DFT results

[r²SCAN+rVV10] β-Si3N4(0001) surface terminated with 6.0 NH2 and 6.0 NH per nm², band of the C-C stretch of CH3 bonded to C (mixed with the C-C stretch of C bonded to three C and Ru; the lower in wavenumber of 2 such; one mode per cell) at the reacting site after the step Ru(dmbd)(CO)3 → Ru(dmbd)(CO)2* + CO (dmbd = 2,3-dimethylbutadiene), in-plane cell area of 1.5 nm² (remark: such values missed their lab check in r2SCAN+rVV10; the product may have lower forms): harmonic wavenumber = 734 cm-1, harmonic wavenumber with D in place of H = 653 cm-1
[DFT-PBEsol] α-cristobalite SiO2(101) surface with 4.9 single silanol groups per nm², band of the bend of OH bonded to B (mixed with the Si-O stretch of O bonded to B and Si; B-O stretch of O bonded to B and Si; the higher in wavenumber of 2 such; one mode per cell) at the reacting site before the step B-O-H* + HfCl4 → B-O-HfCl3* + HCl (earlier: BCl3 binds at O-H and loses Cl as HCl, then H2O replaces the grafted group's Cl with OH, releasing HCl (twice)), in-plane cell area of 1.6 nm² (remark: such values missed their lab check in r2SCAN+rVV10): harmonic wavenumber = 1071 cm-1
[r²SCAN+rVV10] hydroxylated monoclinic HfO2(-111), with 2.3 terminal OH and 2.3 bridging OH per nm², band of the Mo-Cl stretch of Cl bonded to Mo (mixed with the Hf-O stretch of O bonded to Hf and Mo; one mode per cell) at the reacting site before the step O-MoO2Cl* + H2O → O-MoO2(OH)* + HCl (earlier: MoO2Cl2 binds at O-H and loses Cl as HCl), 1.3 nm² cell (remark: such values missed their lab check in r2SCAN+rVV10): harmonic wavenumber = 410 cm-1
[r²SCAN+rVV10] bare Si(100), with buckled dimers (p(2×2)), gain peak (mostly the antisymmetric deformation of CH3 bonded to N) in the infrared difference spectrum (after less before, reacting groups only, field normal to the surface, 20 cm-1 line width) of the step Hf(NEtMe)4 → Hf(NEtMe)3* + NEtMe*, 1.2 nm² cell (remark: the product may have lower forms): harmonic wavenumber = 1448 cm-1
[r²SCAN+rVV10] amorphous InGaZnO4 surface model (OH coverage = 6.9 nm⁻²), band of the bend of OH bonded to Ga and In (mixed with the Ga-O stretch of OH bonded to Ga and In; the lower in wavenumber of 2 such; one mode per cell) at the reacting site after the step O-MoO2Cl* + H2O → O-MoO2(OH)* + HCl (earlier: MoO2Cl2 binds at O-H and loses Cl as HCl), in-plane cell area of 1.2 nm² (remark: such values missed their lab check in r2SCAN+rVV10; one small patch, and a learned potential made the glass; the product may have lower forms): harmonic wavenumber = 580 cm-1, harmonic wavenumber with D in place of H = 421 cm-1